DFT results

crystal & space group & system & method & result \\
\hline
modified-fluorite RuO$_{2}$ & - & W on the Ru site (WRu), site fraction 1/8 & r2SCAN & lattice constant a 4.861 Å; mean distance from the doped site to its 6 nearest neighbours 1.946 Å; change in volume per atom 1.406 % \\
HfTa$_{2}$WSi$_{2}$ & Fmm2 & - & r2SCAN & lattice constant a 5.057 Å; lattice constant b 8.755 Å; lattice constant c 8.735 Å; density 13.40 g/cm³; mean distance to the nearest neighbour 2.599 Å; mean distance from Ta to its 15 nearest neighbours 3.023 Å \\